DFT results

## m-zirconia, osmium-for-zirconium substitution, net magnetization 3 μB (q = +1), 2 μB (q = 0)
DD-r2SCAN results
remark: such barriers missed their lab check, and real ones can be far lower
Marcus barrier for conduction-band electron capture by the +1 charge state: 1.15 eV

## 4H-silicon carbide, platinum interstitial, net magnetization 0 μB (q = +2), 1 μB (q = +1)
DFT-HSE06 results
remark: other motions may carry the capture; such barriers missed their lab check, and real ones can be far lower
Marcus barrier for conduction-band electron capture by the +2 charge state: 1.51 eV

## diamond cubic Si (Fd-3m), C on Si's site next to a vacancy of Si, net spin 1 μB at charge +1 and 0 μB at charge 0
HISS results
remark: the spin is unsure; may be a broken-symmetry spin state; the carrier changes its orbital on the way; such barriers missed their lab check, and real ones can be far lower
Marcus barrier for conduction-band electron capture by the +1 charge state: 1.20 eV
classical hole capture barrier at charge 0 from the configuration coordinate diagram: 0.19 eV
Marcus-theory energy barrier to hole capture, initial charge 0: 0.04 eV

## β-Ga2O3 (C2/m), Cr on Ga's site, on the Ga site with 4 O neighbours at a mean 1.84 Å, net spin 1 μB at charge +2 and 2 μB at charge +1, in a metastable form at charge +1
DFT-r2SCAN results
remark: such barriers missed their lab check, and real ones can be far lower
Marcus barrier for conduction-band electron capture by the +2 charge state: 0.46 eV

## alpha-quartz SiO2 (P3221), Se on O's site, net spin 2 μB at charge +2 and 1 μB at charge +1, in a metastable form at charge +2
DFT-r2SCAN results
remark: the carrier changes its orbital on the way; one vibration describes it poorly; from an extrapolated curve; such barriers missed their lab check, and real ones can be far lower
Marcus-theory energy barrier to hole capture, initial charge +1: 0.39 eV

## diamond-cubic germanium (Fd-3m, No. 227), sulfur on a lattice site, net magnetization 0 μB (q = +2), 1 μB (q = +1)
DFT-HSE06 results
remark: such barriers missed their lab check, and real ones can be far lower
Marcus barrier for conduction-band electron capture by the +2 charge state: 2.30 eV
classical hole capture barrier at charge +1 from the configuration coordinate diagram: 0.60 eV
Marcus-theory energy barrier to hole capture, initial charge +1: 0.67 eV

## rutile titanium dioxide, silver-for-titanium substitution, net magnetization 1 μB (q = -2), 0 μB (q = -3)
DFT-HSE06 results
remark: depends on the cell's size; the host also self-traps holes; such barriers missed their lab check, and real ones can be far lower
Marcus-theory energy barrier to hole capture, initial charge -3: 0.30 eV

## rock salt magnesium oxide, phosphorus-for-oxygen substitution, net magnetization 0 μB (q = +5), 1 μB (q = +4)
DFT-HSE06 results
remark: it has rearranged away from the named sites; one charge is never the lowest (negative U); an unsure charge correction; the carrier changes its orbital on the way; one vibration describes it poorly; such barriers missed their lab check, and real ones can be far lower
Marcus barrier for conduction-band electron capture by the +5 charge state: 0.30 eV
classical hole capture barrier at charge +4 from the configuration coordinate diagram: 0.27 eV
Marcus-theory energy barrier to hole capture, initial charge +4: 0.03 eV

## alpha-Al2O3 (R-3c), Os on Al's site, net spin 2 μB at charge +1 and 1 μB at charge 0
HISS results
remark: such barriers missed their lab check, and real ones can be far lower
Marcus-theory energy barrier to hole capture, initial charge 0: 1.97 eV

## monoclinic hafnium oxide, tantalum interstitial, net magnetization 0 μB (q = +1), 1 μB (q = 0)
HISS results
remark: a lower electronic state was found; the carrier changes its orbital on the way; such barriers missed their lab check, and real ones can be far lower
Marcus barrier for conduction-band electron capture by the +1 charge state: 0.00 eV

## HfZrO4 (Pc), Pt on Hf's site, net spin 0 μB at charge 0 and 1 μB at charge -1
HISS results
remark: such barriers missed their lab check, and real ones can be far lower
Marcus barrier for conduction-band electron capture by the 0 charge state: 0.20 eV

## w-aluminum nitride, silicon-for-nitrogen substitution, net magnetization 2 μB (q = +3), 3 μB (q = +2)
HISS results
remark: one charge is never the lowest (negative U); the spin is unsure; a lower electronic state was found; one vibration describes it poorly; such barriers missed their lab check, and real ones can be far lower
Marcus barrier for conduction-band electron capture by the +3 charge state: 0.79 eV
classical hole capture barrier at charge +2 from the configuration coordinate diagram: 0.01 eV
Marcus-theory energy barrier to hole capture, initial charge +2: 0.01 eV

## zinc blende SiGe (F-43m, No. 216), boron-for-germanium substitution paired with a silicon-site vacancy, ordered compound, not a random alloy, M_tot(q = -1) = 2 μB, M_tot(q = -2) = 1 μB
HISS results
remark: the spin is unsure; the pair isn't bound at some charges; such barriers missed their lab check, and real ones can be far lower
Marcus barrier for conduction-band electron capture by the -1 charge state: 0.00 eV
Marcus-theory energy barrier to hole capture, initial charge -2: 1.35 eV

## bixbyite indium oxide, bismuth-for-indium substitution, 6-fold O-coordinated In site, mean distance 2.19 Å, total magnetic moment 0 μB for q = +2 and 1 μB for q = +1, metastable configuration for q = +2
DFT-r2SCAN results
remark: the host also self-traps holes; from an extrapolated curve; such barriers missed their lab check, and real ones can be far lower
Marcus-theory energy barrier to hole capture, initial charge +1: 0.01 eV

## wurtzite gallium nitride, cadmium-for-gallium substitution paired with a nitrogen-site vacancy, net magnetization 0 μB (q = +2), 1 μB (q = +1)
DD-r2SCAN results
remark: one charge is never the lowest (negative U); such barriers missed their lab check, and real ones can be far lower
Marcus barrier for conduction-band electron capture by the +2 charge state: 1.07 eV
classical hole capture barrier at charge +1 from the configuration coordinate diagram: 0.00 eV
Marcus-theory energy barrier to hole capture, initial charge +1: 0.00 eV

## zinc-blende InP (F-43m), Ir on In's site, net spin 1 μB at charge +1 and 2 μB at charge 0
DD-r2SCAN results
remark: the spin is unsure; such barriers missed their lab check, and real ones can be far lower
Marcus barrier for conduction-band electron capture by the +1 charge state: 0.48 eV
Marcus-theory energy barrier to hole capture, initial charge 0: 0.48 eV

## zinc blende gallium arsenide, nickel interstitial, total magnetic moment 1 μB for q = +1 and 0 μB for q = 0, metastable configuration at q = 0
DFT-r2SCAN results
remark: other motions may carry the capture; one charge would lose its carrier to a band; the carrier changes its orbital on the way; one vibration describes it poorly; from an extrapolated curve; such barriers missed their lab check, and real ones can be far lower
Marcus barrier for conduction-band electron capture by the +1 charge state: 0.07 eV

## beta-silicon nitride, rhenium-for-silicon substitution, total magnetic moment 0 μB for q = -1 and 1 μB for q = -2, metastable configuration at q = -2
DD-r2SCAN results
remark: one charge is never the lowest (negative U); such barriers missed their lab check, and real ones can be far lower
Marcus barrier for conduction-band electron capture by the -1 charge state: 0.06 eV

## hafnon (hafnium silicate), hafnium-site vacancy, net magnetization 1 μB (q = -1), 0 μB (q = -2)
DFT-HSE06 results
remark: one charge is never the lowest (negative U); the carrier changes its orbital on the way; such barriers missed their lab check, and real ones can be far lower
Marcus-theory energy barrier to hole capture, initial charge -2: 0.01 eV